First-principles data

SnLi2TeO6 (space group Pnn2, #34), valence-band holes / r2SCAN + spin-orbit coupling / S at carrier concentration 1e+18 cm⁻³ and T = 900 K 789 μV K⁻¹ / S at carrier concentration 1e+19 cm⁻³ and T = 900 K 591 μV K⁻¹ / S at carrier concentration 1e+20 cm⁻³ and T = 900 K 393 μV K⁻¹ / S at carrier concentration 1e+21 cm⁻³ and T = 900 K 198 μV K⁻¹